Computed values

GGA-PBE gives β-quartz SiO2 (+1.5% strain along [1-100], no Poisson relaxation) an electron band mass of 0.52 m₀. When SiO2 (amorphous) is measured, the electron mass is 0.5 m_e (film, tunnelling effective mass, thermally grown thin oxide, Fowler-Nordheim tunnelling).

GGA-PBEsol predicts that ZrSiC2 (R3m, #160) (+1.6% uniaxial deformation along [0001]) has an electron band mass of 0.49 m₀.